DFT results

With DD-PBE0 on HSE06 geometries, we obtain for Os on Al's site in wurtzite AlN (space group P63mc) (charge -2, spin 3/2, about C3v symmetry, nucleus: N with 3 Al at 1.82 Å and 1 Os at 2.10 Å, 2.1 Å from the atom with the most spin) an isotropic ¹⁴N hfcc of 0.05 MHz, a nitrogen-14 anisotropic hyperfine parameter (A∥ − a)/2 of -0.87 MHz, a quadrupolar coupling constant C_Q for nitrogen-14 of 1.66 MHz and a net unpaired spin inside the atomic Voronoi polyhedron of 0.100 electrons.
Calculations on C on N's site next to a vacancy of B in BN (space group F-43m) (charge -1, spin 1/2, about Cs symmetry, nucleus: N with 3 B at 1.50 to 1.52 Å, with the most spin, mean of 2 alike) with HSE06 yield an isotropic ¹⁴N hfcc of 46.5 MHz, a nitrogen-14 anisotropic hyperfine parameter (A∥ − a)/2 of 23.7 MHz, a quadrupolar coupling constant C_Q for nitrogen-14 of 1.00 MHz, an asymmetry of the EFG tensor of 0.24, a net unpaired spin inside the atomic Voronoi polyhedron of 0.440 electrons and a s-orbital spin population in the atom's PAW sphere of 0.022 electrons.
Calculations on Rh on the Ga site (Rh_Ga) in wurtzite GaN (space group P63mc) (charge -1, spin 3/2, about C3v symmetry, nucleus: N with 3 Ga at 1.90 Å and 1 Rh at 2.13 Å, 2.13 Å from the atom with the most spin, mean of 4 alike) with HSE06 yield an isotropic ¹⁴N hfcc of 8.03 MHz, a nitrogen-14 anisotropic hyperfine parameter (A∥ − a)/2 of 1.71 MHz, a quadrupolar coupling constant C_Q for nitrogen-14 of -0.53 MHz, an asymmetry of the EFG tensor of 0.14, a net unpaired spin inside the atomic Voronoi polyhedron of 0.161 electrons and a s-orbital spin population in the atom's PAW sphere of 0.009 electrons.
With DD-PBE0 on HSE06 geometries, we obtain for Mg on Si's site next to Si on N's site in β-Si3N4 (space group P63/m) (charge 0, spin 1/2, on the N site with 3 Si at a mean 1.73 Å, about Cs symmetry, nucleus: N with 3 Si at 1.72 to 1.74 Å, 3.68 Å from the atom with the most spin, mean of 2 alike) an isotropic ¹⁴N hfcc of 9.17 MHz, a nitrogen-14 anisotropic hyperfine parameter (A∥ − a)/2 of 1.09 MHz, a quadrupolar coupling constant C_Q for nitrogen-14 of -2.20 MHz and a net unpaired spin inside the atomic Voronoi polyhedron of 0.020 electrons.